DFT results

According to PBEsol, Cd7HgS6Te2 (P3m1) (under biaxial strain of -1% in the (0001) plane) has a strain normal to the (0001) plane of 0.875 %.

At the PBE+D3(BJ) level, 2H-tungsten diselenide (P63/mmc) (under biaxial strain of -0.75% in the (0001) plane) shows a strain normal to the (0001) plane of 0.302 %.

At the rev-vdW-DF2 level, HfS2Se2Sn (P3m1) (under biaxial strain of -1% in the (0001) plane) shows a strain normal to the (0001) plane of 0.622 %.

According to PBEsol, ordered Mg0.5Cd0.5Te (R3m) (under biaxial strain of +1.5% in the (0001) plane) has a strain normal to the (0001) plane of -1.275 %.

At the PBEsol level, In2PSb (R-3m) (+3% biaxial strain in the (0001) plane) shows a strain normal to the (0001) plane of -3.255 %.

At the PBEsol level, AlAsIn2Sb2 (P3m1) (under biaxial strain of -0.8% in the (0001) plane) shows a strain normal to the (0001) plane of 0.494 %.

At the PBEsol level, AlAs6Ga5 (P3m1) (under biaxial strain of -1.2% in the (0001) plane) shows a strain normal to the (0001) plane of 0.571 %.

According to rev-vdW-DF2, CuGeSb2S5 (P3m1) (+0.5% biaxial strain in the (0001) plane) has a strain normal to the (0001) plane of -0.522 %.

According to LDA, Mg2ZnO3 (P-3m1) (+1.2% biaxial strain in the (0001) plane) has a strain normal to the (0001) plane of -0.678 %.

According to PBE, CuPt-ordered In0.5Ga0.5P (under biaxial strain of +1.5% in the (0001) plane) has a strain normal to the (0001) plane of -0.711 %.

According to PBEsol, 21R-SiC (R3m) (+0.8% biaxial strain in the (0001) plane) has a strain normal to the (0001) plane of -0.166 %.

At the PBEsol level, AlBiO3 (R3m) (under biaxial strain of +0.5% in the (0001) plane) shows a strain normal to the (0001) plane of -0.144 %.

At the r2SCAN+D3(BJ) level, trigonal tellurium (under biaxial strain of -0.8% in the (0001) plane) shows a strain normal to the (0001) plane of 0.502 %.

According to PBEsol, AlC3Hf5Si (R3m) (under biaxial strain of -1% in the (0001) plane) has a strain normal to the (0001) plane of 0.619 %.

According to PBE, hcp silver (P63/mmc) (under biaxial strain of -1.2% in the (0001) plane) has a strain normal to the (0001) plane of 1.019 %.

At the PBEsol level, Mo2N3W (P-3m1) (under biaxial strain of -0.8% in the (0001) plane) shows a strain normal to the (0001) plane of 0.522 %.

At the PBEsol level, TiTa2NbC4 (R3m) (+1% biaxial strain in the (0001) plane) shows a strain normal to the (0001) plane of -0.667 %.

At the PBE level, α-quartz silica (under biaxial strain of -1% in the (0001) plane) shows a strain normal to the (0001) plane of 0.178 %.

At the PBE level, W6Cr7 (R-3m) (+1.5% biaxial strain in the (0001) plane) shows a strain normal to the (0001) plane of -1.145 %.

According to PBEsol, titanium(III) oxyfluoride (R-3m) (under biaxial strain of +1% in the (0001) plane) has a strain normal to the (0001) plane of -1.414 %.

According to PBE+D3(BJ), indium sulfide (R-3m) (under biaxial strain of -1.5% in the (0001) plane) has a strain normal to the (0001) plane of 1.337 %.

At the r2SCAN level, Al4C5HfZr (R3m) (under biaxial strain of -1.5% in the (0001) plane) shows a strain normal to the (0001) plane of 0.612 %.

According to LDA, ordered In0.2Ga0.8N (R3m) (under biaxial strain of -1.5% in the (0001) plane) has a strain normal to the (0001) plane of 0.750 %.

At the PBE level, CuNbO3 (R-3c) (under biaxial strain of -1% in the (0001) plane) (remark: doubtful) shows a strain normal to the (0001) plane of 1.098 %.